Calculated properties

[HSE] MgZr3N [Pm-3m, No. 221], neutral magnesium-on-zirconium antisite defect, 35 atoms per supercell, pure elements as reference (remark: doubtful: it includes the strain energy of another functional's geometry): formation energy = 1.05 eV
[GGA-PBEsol] TiAu12Ag3 [P4/mmm], neutral Ti-on-Ag antisite (site 1 of 2), 32-atom cell, from the pure elements: formation energy = -0.59 eV
[HSE06+D3] As2OS2 [C2/m, No. 12]: average distance between each S atom and its closest neighbour = 2.251 Å
[SCAN] Hf2TiRu [P4/mmm, No. 123]: calculated band gap = 0.00 eV
[MS1] YPdAuAg [I-4m2, No. 119], (100) surface plane, slab thickness = 6.2 Å (remark: doubtful: it includes the strain energy of another functional's geometry): γ_surf = 1.20 J m⁻²
[HLE17] CaNiGa6 [P4/mmm, No. 123] (remark: doubtful: the average over energy may be far from the value at the Fermi level itself, and can even change the other way): density of states within about 0.4 eV of the Fermi energy = 0.283 states/eV per atom
[HLE17] CsKCd2P2 [P-3m1, No. 164], (11-20) surface plane, slab thickness = 8.8 Å: calculated band gap = 1.42 eV
[r²SCAN] Rh2AsSb [P21/c]: calculated band gap = 0.00 eV
[r2SCAN+rVV10] Ni2CuAl [I4/mmm, No. 139], (100) surface plane, slab thickness = 5.6 Å: workfunction = 4.73 eV
[PET-OMat-S (machine-learned potential)] La2PdGa10 [I4/mmm, No. 139], (101) surface plane, slab thickness = 8.6 Å: γ_surf = 0.74 J m⁻²
[HSE] Mg4IrRh3 [R-3m, No. 166], neutral iridium vacancy, calculated in a cell of 32 atoms: density of states within about 0.4 eV of the Fermi energy = 0.406 states/eV per atom
[GGA-PBEsol] HfSnS3Se [Imm2, No. 44], phosphorus at the sulfur position (site 1 of 3), site fraction 1/12: substitution energy E_sub = 2.33 eV